With r2SCAN-D4//ωB97X-D3(BJ), we obtain for the gas-phase dissociative ionization e⁻ + AlMe2Cl → AlMeCl + CH3⁺ + 2 e⁻ (remark: not checked against measurements) a thermochemical threshold energy at 0 K of 13.41 eV.
Calculations on the gas-phase dissociative ionization e⁻ + Ge(NHMe)(NEtMe) → Ge(NEtMe) + NHMe⁺ (rearranged) + 2 e⁻ with ωB97M-V//ωB97X-D3(BJ) (remark: not checked against measurements) yield a thermochemical threshold energy at 0 K of 9.22 eV.
Calculations on the gas-phase dissociative ionization e⁻ + ZnCl(OtBu) → Zn(OtBu)⁺ + Cl + 2 e⁻ with B2GP-PLYP-D3(BJ)//ωB97X-D3(BJ) (remark: not checked against measurements) yield a thermochemical threshold energy at 0 K of 12.42 eV.
Calculations on the gas-phase dissociative ionization e⁻ + SnH2(NMe2) → SnH(NMe2)⁺ + H + 2 e⁻ with PBE0-D3(BJ)//ωB97X-D3(BJ) (remark: not checked against measurements) yield a thermochemical threshold energy at 0 K of 9.11 eV.
Calculations on the gas-phase dissociative electron attachment e⁻ + PGMEA → CH3OCH2CH(O)CH3 + CH3CO⁻ (parent molecule: 1-methoxy-2-propyl acetate) with ωB97M-V//ωB97X-D3(BJ) (remark: not checked against measurements) yield a thermochemical threshold energy at 0 K of 3.84 eV.
Calculations on the gas-phase ion-pair dissociation e⁻ + TiHF3 → TiF3⁺ + H⁻ + e⁻ with ωB97M-V//ωB97X-D3(BJ) (remark: not checked against measurements) yield a thermochemical threshold energy at 0 K of 11.02 eV.
Calculations on the Co⁺ + OH⁻ ion-pair channel in electron collisions with gas-phase Co(OH) with B2GP-PLYP-D3(BJ)//ωB97X-D3(BJ) (remark: not checked against measurements) yield a thermochemical threshold energy at 0 K of 8.83 eV.
Calculations on the gas-phase dissociative ionization e⁻ + GeCl2(OMe2) → GeCl2 + Me2O⁺ + 2 e⁻ with r2SCAN-D4//ωB97X-D3(BJ) (remark: not checked against measurements) yield a thermochemical threshold energy at 0 K of 10.15 eV.
Calculations on the gas-phase dissociative electron attachment e⁻ + ZrMeCl3 → ZrMeCl2⁻ + Cl with B2GP-PLYP-D3(BJ)//ωB97X-D3(BJ) (remark: not checked against measurements; a ground state's spin is unsure) yield a thermochemical threshold energy at 0 K of 4.10 eV.
With ωB97M-V//ωB97X-D3(BJ), we obtain for the gas-phase dissociative electron attachment e⁻ + InMe3(py) → InMe2(py)⁻ (as loosely held pieces) + CH3 (py: pyridine) (remark: not checked against measurements) a thermochemical threshold energy at 0 K of 1.93 eV.
With PBE0-D3(BJ)//ωB97X-D3(BJ), we obtain for the gas-phase ion-pair formation e⁻ + Ni(OH)(Me-amd) → Ni(OH)⁺ + Me-amd⁻ + e⁻ (Me-amd: N,N'-dimethylacetamidinato) (remark: not checked against measurements) a thermochemical threshold energy at 0 K of 10.39 eV.
With PBE0-D3(BJ)//ωB97X-D3(BJ), we obtain for the gas-phase ion-pair formation e⁻ + [Cu(iPr-amd)]2 → Cu(iPr-amd)⁺ + Cu(iPr-amd)⁻ (rearranged) + e⁻ (iPr-amd: N,N'-diisopropylacetamidinato) (remark: not checked against measurements) a thermochemical threshold energy at 0 K of 9.93 eV.
With ωB97M-V//ωB97X-D3(BJ), we obtain for the gas-phase ion-pair formation e⁻ + AlH3(NCMe) → AlH3⁻ + MeCN⁺ + e⁻ (NCMe: acetonitrile) (remark: not checked against measurements) a thermochemical threshold energy at 0 K of 12.46 eV.
Calculations on gas-phase NH2⁺ formation via e⁻ + IrF(NH2) → IrF + NH2⁺ + 2e⁻ with r2SCAN-D4//ωB97X-D3(BJ) (remark: not checked against measurements; includes a large, rough spin-orbit shift; a ground state's spin is unsure) yield a thermochemical threshold energy at 0 K of 14.88 eV.
Calculations on the gas-phase dissociative electron attachment e⁻ + PdF4 → PdF3⁻ + F with CCSD(T)//ωB97X-D3(BJ) (remark: not checked against measurements; a large triples correction) yield a thermochemical threshold energy at 0 K of -3.31 eV.
With B2GP-PLYP-D3(BJ)//ωB97X-D3(BJ), we obtain for S atom elimination from AsS2 upon gas-phase electron capture to leave the AsS⁻ anion (remark: not checked against measurements) a thermochemical threshold energy at 0 K of 1.01 eV.
With ωB97M-V//ωB97X-D3(BJ), we obtain for the gas-phase dissociative electron attachment e⁻ + ScMe3 → ScMe2 + CH3⁻ (remark: not checked against measurements) a thermochemical threshold energy at 0 K of 2.88 eV.
With CCSD(T)//ωB97X-D3(BJ), we obtain for the gas-phase dissociative electron attachment e⁻ + HfCpH3 → HfH3 + Cp⁻ (remark: not checked against measurements) a thermochemical threshold energy at 0 K of 3.21 eV.
With ωB97M-V//ωB97X-D3(BJ), we obtain for the fragmentation of an isolated GeF2(NH2) molecule into GeF2⁻ and NH2 upon electron attachment (remark: not checked against measurements) a thermochemical threshold energy at 0 K of 0.57 eV.
With B2GP-PLYP-D3(BJ)//ωB97X-D3(BJ), we obtain for the gas-phase dissociative electron attachment e⁻ + InMe2(NMe2) → InMe2⁻ + NMe2 (remark: not checked against measurements) a thermochemical threshold energy at 0 K of 1.49 eV.
Calculations on the gas-phase dissociative ionization e⁻ + GeMe2Cl2 → GeMe2Cl + Cl⁺ + 2 e⁻ with CCSD(T)//ωB97X-D3(BJ) (remark: not checked against measurements) yield a thermochemical threshold energy at 0 K of 17.20 eV.
With PBE0-D3(BJ)//ωB97X-D3(BJ), we obtain for the fragmentation of an isolated Ni(OH)2 molecule into Ni(OH)⁻ and OH upon electron attachment (remark: not checked against measurements; a ground state's spin is unsure) a thermochemical threshold energy at 0 K of 2.95 eV.
Calculations on the gas-phase dissociative ionization e⁻ + TeF4 → TeF3 + F⁺ + 2 e⁻ with B2GP-PLYP-D3(BJ)//ωB97X-D3(BJ) (remark: not checked against measurements) yield a thermochemical threshold energy at 0 K of 21.67 eV.
Calculations on the fragmentation of an isolated RuF(CO)4 molecule into RuF(CO)3⁻ and CO upon electron attachment with B2GP-PLYP-D3(BJ)//ωB97X-D3(BJ) (remark: not checked against measurements) yield a thermochemical threshold energy at 0 K of -2.03 eV.